Computed values

Formula & Space group & Theory & Result \\
\hline
Rh$_4$La$_4$O$_{11}$ & Pm & r²SCAN & shear modulus 61.2 GPa; E 164 GPa; Poisson ratio (ν) 0.34; crystallographic density D$_x$ 7.70 g cm⁻³; bulk modulus 170 GPa; universal anisotropy 1.1 \\
SnHfY & P4/nmm & r²SCAN & site-projected magnetic moment of Hf 0.07 μB \\
TaF$_5$ & Pnma & r2SCAN+rVV10 & m*$_{DOS}$ (electrons) 13 m_0; electron effective density of states (Nc) at room temperature 1.2e+21 per cm³; gap to the next-higher conduction band 0.00 eV; hole effective mass m$_p$* 19 m_0; m$_{dh}$* 32 m_0; effective DOS N$_v$ (T = 300 K) 4.5e+21 per cm³ \\
Ti4Mn & I4/m & r²SCAN & unscreened plasma frequency 3.21 eV; root mean square (RMS) electron velocity on the Fermi surface 2.42 ×10⁵ m/s; resistivity–mean free path product (ρλ) 12.3 ×10⁻¹⁶ Ω m²; lowest free-carrier plasma energy 2.73 eV; max. plasma freq. 3.99 eV; electrical resistivity times electron mean free path (ρ·λ) for transport along the best axis 7.95 ×10⁻¹⁶ Ω m² \\
AlAgTeSe & I2$_1$2$_1$2$_1$ & r2SCAN+rVV10 shifted to the HSE06 gap & index of refraction along a at a wavelength of 589 nm 2.87; RI at 589 nm (along b) 2.85; refractive index along the c axis at 589 nm 2.89 \\
Pt$_6$Pd$_2$Rh & C2/m & r²SCAN & bare intraband plasma frequency ħω_p 7.39 eV; lowest principal unscreened plasma frequency 7.01 eV; lowest plasmon excitation energy 22.47 eV; plasmonic quality factor −ε$_1$/ε$_2$ at 633 nm 1.5; solar absorptivity of the opaque material 16 %; VLT (10 nm film) 19 % \\
Mn$_2$Cu$_5$O$_{10}$ & P$\bar{1}$ & r2SCAN+U & elastic stiffness C11 135 GPa; elastic stiffness C12 58.7 GPa; elastic stiffness C13 55.3 GPa; elastic stiffness C22 100 GPa; elastic stiffness C23 44.5 GPa; elastic stiffness C33 125 GPa \\
Pd$_5$YP & P4/mmm & r²SCAN & Fermi-level density of states 0.32 per eV per atom \\
Ga$_4$Mg & I4/mmm & r²SCAN & electric field gradient V$_{zz}$ at Mg 0.28 ×10²¹ V/m²; η$_Q$(Mg) 0.00; Mg quadrupolar coupling magnitude 1.35 MHz; max. NQR freq. (Mg) 0.405 MHz \\
C$_4$H$_3$N$_3$O & Pna2$_1$ & r2SCAN+rVV10 & m$_h$* (∥ a) 3.7 m_0; hole effective mass along the c axis 9.6 m_0 \\
Nb$_2$TiSb & Ama2 & r²SCAN & reflectivity at 450 nm 54 %; reflectivity at 550 nm 57 %; reflectivity at 633 nm 57 %; reflectivity at 650 nm 57 % \\
PtInSi & P4/nmm & r²SCAN & wavelength of the dip in reflectivity 550 nm; reflectivity at the dip wavelength 44 % \\